DFT results

C15 HfW$_2$ [Fd$\bar{3}$m] by DFT (r2SCAN) -> magnetic moment 0.0 Bohr magnetons per atom